{"compound": "orthorhombic Mn₂Cu₂GeSb", "space_group": "Pmm2", "system": "+1% biaxial strain in the (100) plane", "method": "PBEsol", "first-shell Cu bond distance (max.) [Å]": 2.791, "out-of-plane strain ε_⊥ for the (100) orientation [%]": -0.950}
{"compound": "Ag3Cu3Sn2", "space_group": "Pm", "system": "+2% biaxial strain in the (001) plane", "method": "PBE", "first-shell Cu bond distance (max.) [Å]": 3.229, "out-of-plane strain ε_⊥ for the (001) orientation [%]": -3.397}
{"compound": "monoclinic Ni₃AuCu₂Sn₂", "space_group": "Pm", "system": "-1.2% biaxial strain in the (001) plane", "method": "PBEsol", "first-shell Cu bond distance (max.) [Å]": 2.999, "out-of-plane strain ε_⊥ for the (001) orientation [%]": 2.003}
{"compound": "orthorhombic Ru₂IrCuAl₄", "space_group": "Pmmm", "system": "+2.25% biaxial strain in the (100) plane", "method": "PBE", "first-shell Cu bond distance (max.) [Å]": 3.007, "out-of-plane strain ε_⊥ for the (100) orientation [%]": -1.666}
{"compound": "CuH4CoO4", "space_group": "P-1", "system": "-0.8% uniaxial strain along [100]", "method": "rVV10", "first-shell Cu bond distance (max.) [Å]": 2.033, "mean transverse strain ε_trans [%]": 0.279}
{"compound": "CuAl3", "space_group": "C2/m", "system": "+2.4% uniaxial strain along [100]", "method": "PBEsol", "first-shell Cu bond distance (max.) [Å]": 2.871, "mean transverse strain ε_trans [%]": -0.953}
{"compound": "orthorhombic Cu₂MnSn", "space_group": "Ama2", "system": "+1.5% uniaxial strain along [100]", "method": "PBEsol", "remark": "not the ground state", "first-shell Cu bond distance (max.) [Å]": 2.914, "mean transverse strain ε_trans [%]": -0.351}
{"compound": "monoclinic Ni₂Cu₅", "space_group": "C2/m", "system": "+1.2% biaxial strain in the (001) plane", "method": "PBEsol", "first-shell Cu bond distance (max.) [Å]": 2.548, "out-of-plane strain ε_⊥ for the (001) orientation [%]": -1.405}